{"compound": "bare Si(111), with adatoms and rest atoms (2×2)", "system": "surface Si atom (bonded to 3 Si, and to C of the adsorbate; 1.1 Å below the adsorbate-free surface's top heavy atom) beside intact adsorbed acetic acid, adsorption density 0.65 nm⁻²", "method": "r2SCAN+rVV10", "remark": "the real surface's full reconstruction is left out; at best metastable, as a reacted form is lower; a bond of the surface opens", "d_min(Si–Si) [Å]": 2.33, "longest Si–Si bond length [Å]": 2.35, "bond length between surface Si and adsorbate C [Å]": 1.97}
{"compound": "a free-standing (111) film of 10 cation layers cut from polar orthorhombic (Pca21) HfO2", "system": "polar axis c, bare", "method": "r2SCAN+rVV10", "remark": "not checked against measurements", "avg. cation Bader charge, cation layer no. 7 from positive polar face [e]": 2.66, "avg. cation Bader charge, cation layer no. 8 from positive polar face [e]": 2.66, "avg. cation Bader charge, cation layer no. 9 from positive polar face [e]": 2.67, "avg. cation Bader charge, cation layer no. 10 from positive polar face [e]": 2.64}
{"compound": "m-ZrO2", "system": "zirconium-site platinum, charge -3, spin 1/2, about C1 symmetry, nucleus: Pt with 4 O at 2.02 to 2.33 Å and 1 Zr at 2.79 Å, part of the defect and with the most spin", "method": "r2SCAN on HSE06 geometries", "remark": "transition-metal guests' couplings missed their lab check; this charge is never the stable one; the orbital term is left out, and may be large; in a test radical the isotropic part was over 25% off the all-electron value", "axial hyperfine parameter b for platinum-195 (defined by A∥ = a + 2b) [MHz]": -196}
{"compound": "gas-phase ion-pair formation e⁻ + Nb(vinyl)F4 → Nb(vinyl)F3⁺ (rearranged) + F⁻ + e⁻", "method": "CCSD(T)//ωB97X-D3(BJ)", "remark": "not checked against measurements", "0 K thermochemical limit for the reaction [eV]": 9.46}
{"compound": "(0001) surface of β-Si3N4 covered by 6.0 NH2 and 6.0 NH per nm²", "system": "reaction CoCp(CO)2 → Co(C5H5)(CO)* + CO (neutral ligand's displacement), 1.50 nm² surface cell", "method": "rev-vdW-DF2//r2SCAN+rVV10", "remark": "not checked against measurements; a spin crossing wasn't calculated; its electronic state is in doubt", "ΔE‡ (from the adsorbed state) [eV]": 1.51, "ETS relative to separated reactants [eV]": 1.05, "ΔE‡_rev (adsorbed products) [eV]": 0.32}
{"compound": "clean 4H-SiC(11-20)", "system": "removal of one surface atom as Si(g), 1.07 nm² surface cell", "method": "HSE06//r2SCAN+rVV10", "remark": "not checked against measurements; an upper bound", "energy cost of removal at the easiest site found, with any ligands abstracted from the surface [eV]": 7.17}
{"compound": "W diffusion along the Σ7 (21-30)[0001] symmetric tilt grain boundary in hcp Ru", "method": "DFT (PBEsol)", "remark": "the same calculation in r2SCAN missed its lab check", "energy barrier for migration along [0001] of the pair formed by W on a Ru site and a Ru vacancy [eV]": 1.60, "energy barrier for migration along [4-510] of the pair formed by W on a Ru site and a Ru vacancy [eV]": 2.66, "diffusion barrier of the W interstitial or interstitialcy along [0001] [eV]": 1.33}
{"compound": "polar Pca2₁ phase of ZrO2 with 12.5 cat.% Ti", "system": "(111) thin film, in-plane biaxial strain -2%, one Zr28Ti4O64 quasirandom supercell, homogeneous ferroelectric switching along the polar/spacer layer-exchange path", "method": "r2SCAN+rVV10", "remark": "this method missed its lab check; real films switch at far lower fields", "intrinsic coercive field for forward switching, from the steepest slope of the energy path [MV/cm]": 7.8, "intrinsic coercive field from the maximum slope of the switching path, backward [MV/cm]": 6.8}